Simulation summary

[MS2] Ga₂PBr in P3m1, on the lattice of Ga2PCl: calculated energy gap = 0.00 eV